ordered AlTe0.5Se0.5, 2D form
functional: r²SCAN+D3(BJ)
harmonic average of the effective mass of holes over crystal directions: 0.245 m₀

MgPb2S2Se (Imm2), +1.5% biaxial strain in the (100) plane, other dimensions held
functional: GLLB-SC
harmonic average of the effective mass of holes over crystal directions: 0.377 m₀

MnNiF4 (Cmmm, no. 65)
functional: DFT-PBEsol
remark: doubtful
harmonic average of the effective mass of holes over crystal directions: 2.832 m₀

Cd2BeSSe2 (I-4m2)
functional: DFT-r2SCAN
harmonic average of the effective mass of holes over crystal directions: 0.346 m₀
isotropic shear modulus μ (Hill approximation): 23.24 GPa
polycrystalline Young's modulus (Hill): 61.98 GPa
C11: 96.40 GPa
C12: 31.08 GPa

SnGeSi2O8 (C2, no. 5)
functional: DFT-PBEsol
harmonic average of the effective mass of holes over crystal directions: 3.249 m₀

ScInGa2O6 (P3m1, no. 156)
functional: DFT-r2SCAN
remark: doubtful
harmonic average of the effective mass of holes over crystal directions: 0.865 m₀

NaPF4 (Cmcm), on the lattice of NaBF4
functional: PBE+D3(BJ)
harmonic average of the effective mass of holes over crystal directions: 3.500 m₀

W4SSe7 (P3m1), +0.8% biaxial strain in the (0001) plane
functional: DFT (LDA)
harmonic average of the effective mass of holes over crystal directions: 1.006 m₀

Li2TaNbO6 (R-3, no. 148), -1% uniaxial strain along [1-100]
functional: PW91
remark: doubtful
harmonic average of the effective mass of holes over crystal directions: 1.911 m₀

tin disulfide, 2D form
functional: DFT-r2SCAN
harmonic average of the effective mass of holes over crystal directions: 0.471 m₀

NbSe2Br2 (C2/m, no. 12), +2.4% biaxial strain in the (001) plane
functional: DFT (LDA)
remark: doubtful
harmonic average of the effective mass of holes over crystal directions: 1.468 m₀

wurtzite CdS (P63mc), +2.25% shear strain between [11-20] and [0001]
functional: DFT-r2SCAN
harmonic average of the effective mass of holes over crystal directions: 0.411 m₀
elastic strain energy: 0.590 meV per atom
shear component of the stress tensor: 0.330 GPa
lab value: unstrained CdS (P63mc): hole mass = 0.8 m_e (density-of-states)